When NiS (nickel(II) sulfide) [Cmc21] is calculated with DFT-PBEsol, the density is 4.934 g/cm^3, the ⟨dNN⟩ is 2.151 Å, the lattice constant a is 3.400 Å, the unit-cell edge length b is 5.908 Å, the lattice parameter c is 6.082 Å and the average Ni-site bond length (4 nearest neighbors) is 2.156 Å. Experiment gives NiS (phase not stated) a density of 5.45 g/cm³. We ran PBE+D3(BJ) on Li2P3 (lithium phosphide) [C2/m] and found that its me* is 0.32 m_e. When the Ru-Ni compound RuNi [R-3m] (+0.8% biaxial strain in the (0001) plane) is calculated with PET-OMat-S (machine-learned potential), the volume is 12.6 Å3/atom. When the Ru-Co-Pd-Ni compound RuCoPdNi [Pmmm] (+1.5% biaxial strain in the (001) plane) is calculated with DFT-PBE, the theoretical bandgap is 0.00 eV. We ran SevenNet-l3i5 (machine-learned potential) on ZrTiN2 (zirconium titanium nitride) [R-3m] (-1.6% biaxial strain in the (0001) plane) and found that its volume is 10.8 Å3/atom. When Na4Br3Cl [Pm-3m] (at 1 GPa) is calculated with DFT-PBEsol, the theoretical bandgap is 4.37 eV. When the Ag-Pd-Sn compound Ag5PdSn2 [Pm] is calculated with PET-OMat-S (machine-learned potential), the lowest ω_opt(Γ) (< 0 if imaginary) is 59.59 cm⁻¹. We ran PW91 on wurtzite cadmium selenide (-1% uniaxial strain along [0001]) and found that its theoretical bandgap is 0.52 eV. In experiments on unstrained CdSe (P63mc), the band gap is 1.7 eV (bulk). When the Co-Au-Ag-Sn compound CoAu2AgSn4 [P2/m] (+0.5% uniaxial strain along [010]) is calculated with DFT-PBEsol, the lattice constant a is 5.406 Å, the unit-cell edge length b is 4.174 Å, the lattice parameter c is 7.328 Å, the density is 10.40 g/cm^3, the ⟨dNN⟩ is 2.651 Å and the shortest Ag–neighbor distance in the first coordination shell is 2.703 Å. When Cu4In3GaO8 (copper indium gallium oxide) [P2/m] (+1% uniaxial strain along [100]) is calculated with DFT-PBEsol, the lattice constant a is 5.650 Å, the unit-cell edge length b is 3.212 Å, the lattice parameter c is 11.50 Å, the density is 6.336 g/cm^3, the ⟨dNN⟩ is 1.904 Å and the shortest Ga–neighbor distance in the first coordination shell is 2.008 Å. When a free-standing 2D crystal of MoTiS2Te2 is calculated with DFT-PBE, the DOS within ~0.2 eV of EF is 0.840 states/eV per atom. When Si2SeCTe5 [P3m1] is calculated with optB88-vdW (remark: doubtful: it includes the strain energy of another functional's geometry), the E_f is 0.54 eV/atom. When vanadium aluminum carbide MAX phase is calculated with MACE-MPA-0 (machine-learned potential), the volume is 12.1 Å3/atom. When KZnP (potassium zinc phosphide) [P63/mmc] (+2% biaxial strain in the (0001) plane, other dimensions held) is calculated with DFT-r2SCAN (remark: without LO-TO splitting), the highest-frequency Γ mode without LO–TO splitting is 296 cm⁻¹. When HfZrTiN3 [P3m1] is calculated with DFT-r2SCAN, the volume is 11.1 Å3/atom. We ran DFT (LDA) on Mg2CdZnO4 (magnesium cadmium zinc oxide) [P3m1] (+1.2% biaxial strain in the (11-20) plane) and found that its volume is 12.7 Å3/atom. We ran DFT-PBEsol on HfSi3C2Ge2 [P3m1] and found that its E_f is 0.05 eV/atom. We ran DFT-PBEsol on BaSr3F8 (barium strontium fluoride) [R-3m] (+1% biaxial strain in the (0001) plane) and found that its lattice constant a is 4.197 Å, its lattice parameter c is 40.31 Å, its density is 4.473 g/cm^3, its ⟨dNN⟩ is 2.496 Å, its shortest Sr–neighbor distance in the first coordination shell is 2.466 Å and its maximum distance from Sr to its first-shell neighbors is 2.546 Å. We ran DFT-r2SCAN on WIrO6 (tungsten iridium oxide) [P4/mmm] and found that its theoretical bandgap is 0.00 eV. When the Cu-Zn compound Cu5Zn [P-3m1] (+2.4% biaxial strain in the (11-20) plane) is calculated with MACE-MPA-0 (machine-learned potential), the volume is 12.8 Å3/atom. When LiFeSnO4 (lithium iron tin oxide) [I-4m2] is calculated with SevenNet-0 (machine-learned potential), the volume is 11.7 Å3/atom. When the Ta-Nb-Bi compound TaNb2Bi3 [Cm] is calculated with DFT-r2SCAN, the volume is 22.9 Å3/atom. When the Pd-In-Zn compound PdIn2Zn [Pmm2] is calculated with DFT-PBEsol, the DOS within ~0.2 eV of EF is 0.304 states/eV per atom and the Fermi-surface average of vF is 8.672 10⁵ m/s. We ran DFT-PBEsol on 15R-silicon carbide (-0.5% uniaxial strain along [0001]) and found that its average strain perpendicular to the loading direction is 0.047 %. When a free-standing 2D crystal of SnS (tin monosulfide) is calculated with DFT-PBE, the CBM depth below vacuum is 3.15 eV. We ran DFT (LDA) on Sc4YN5 (scandium yttrium nitride) [R-3m] (remark: doubtful: it includes the strain energy of another functional's geometry) and found that its E_f is -2.24 eV/atom. We ran DFT (LDA) on InGa5P6 (indium gallium phosphide) [P3m1] (+1.8% shear strain between [1-100] and [11-20]) and found that its theoretical bandgap is 0.72 eV. When MgCu4O5 [P63mc] is calculated with DFT-PBEsol, the maximum local spin moment is 0.094 Bohr magnetons. We ran DFT-PBE on Li2MgMn3O8 (lithium magnesium manganese oxide) [R-3m] and found that its volume is 10.1 Å3/atom. When Mn6RuPd [P-6m2] is calculated with MACE-MPA-0 (machine-learned potential), the elastic modulus C44 is 57.01 GPa. When a free-standing 2D crystal of WSTe is calculated with DFT-HSE06, the theoretical Eg^dir is 2.056 eV. We ran DFT-PBEsol on Mg4ReN4 (magnesium rhenium nitride) [P-43m] and found that its DOS within ~0.2 eV of EF is 0.540 states/eV per atom, its DOS spin polarization near EF is 40.03 % and its maximum local spin moment is 1.140 Bohr magnetons.